A sheet of WSSe (Pm) (1 layer) was studied in HSE06+D3(BJ), where its ionization potential equals 5.75 eV.
Within HSE06 hybrid DFT, a (001) film of S$_{2}$Zr (~13 Å thick) is found to have an ionization potential of 6.41 eV.
the ordered Ga$_{0.25}$Al$_{0.75}$P$_{0.5}$Sb$_{0.5}$(010) surface (Cm) (slab thickness = 10.3 Å) was studied in HSE06 hybrid DFT, where its ionization potential equals 5.58 eV.
the ordered AlP$_{0.6}$Sb$_{0.4}$(100) surface (Imm2) (slab thickness = 4.1 Å) was studied in HISS, where its ionization potential equals 6.39 eV.
the Gd2S3-type O$_{3}$Y$_{2}$(001) surface (slab thickness = 19.2 Å) was studied in HSEsol, where its ionization potential equals 4.95 eV.
the AuCs$_{2}$CuI$_{6}$(100) surface (I4/mmm) (slab thickness = 12.1 Å) was studied in r2SCAN+D4, where its ionization potential equals 5.75 eV.
Within HISS+SOC, the (010) surface of K2PdS2 (Cmc21) (17.2 Å film) is found to have an ionization potential of 4.10 eV.
Within r2SCAN meta-GGA, the ordered Cd$_{0.4}$Hg$_{0.2}$Zn$_{0.4}$Se(11$\bar{2}$0) surface (R3m) (slab thickness = 6.3 Å) is found to have an ionization potential of 5.84 eV.
Within r2SCAN+D3(BJ), a sheet of PtTeSe4 (P-1) (2 layers) is found to have an ionization potential of 5.13 eV.
Within DFT (PBEsol), a (001) film of CaF$_{4}$Mg (slab thickness of about 8 Å, surface indexed in the ordered cell) is found to have an ionization potential of 7.53 eV.
the ordered Sn$_{0.5}$Ge$_{0.5}$Te(010) surface (Cm) (slab thickness = 8.6 Å) was studied in r2SCAN meta-GGA, where its ionization potential equals 4.84 eV.
the ordered Mg$_{0.25}$Cd$_{0.5}$Hg$_{0.25}$Te(11$\bar{2}$0) surface (P3m1) (slab thickness = 11.5 Å) was studied in r2SCAN meta-GGA, where its ionization potential equals 5.55 eV.
the Al$_{2}$GeSe(110) surface (I$\bar{4}$2d) (slab thickness = 10.1 Å) was studied in r2SCAN+rVV10, where its ionization potential equals 5.22 eV.
The (100) surface of Na2HgSnSe4 (I-4) (6.7 Å film) was studied in DFT (PBEsol), where its ionization potential equals 5.92 eV.
Within r2SCAN+D3(BJ), the (110) surface of half-Heusler LiZnAs (F-43m) (12.5 Å film) is found to have an ionization potential of 4.11 eV.
Within r2SCAN+rVV10, the Bi$_{2}$MgNi$_{2}$Zr(110) surface (I$\bar{4}$2d) (slab thickness = 10.9 Å) is found to have an ionization potential of 4.03 eV.
Within r2SCAN meta-GGA, the (100) surface of BaZnO2 (Pna21) (12.6 Å film) is found to have an ionization potential of 2.85 eV.
Within HISS, the GaPtS(100) surface (P2$_{1}$) (slab thickness = 11.0 Å) is found to have an ionization potential of 5.59 eV.
the HfO$_{2}$(100) surface (Pmn2$_{1}$) (slab thickness = 6.8 Å) was studied in DFT (PBEsol), where its ionization potential equals 5.76 eV.
Within DFT-LDA, a sheet of ordered ZrS$_{1.75}$Se$_{0.25}$ is found to have an ionization potential of 6.58 eV.
Within r2SCAN meta-GGA, the (010) surface of InAlSe2 (Cc) (4.3 Å film) is found to have an ionization potential of 5.26 eV.
Within HISS, a sheet of Ga2Te5 (C2/m) (1 layer) is found to have an ionization potential of 5.46 eV.
Within DFT (PBEsol), the CSi$_{2}$(110) surface (I4$_{1}$/amd) (slab thickness = 4.6 Å) is found to have an ionization potential of 5.27 eV.
Within r2SCAN meta-GGA, a neutral Te-on-S antisite in a sheet of Hf3S3Se2Te (36-atom cell) is found to have an ionization potential of 5.69 eV.